Simulation summary

GGA-PBE run on CdMgTe2 (P3m1) finished: V/N = 35.5 A^3/atom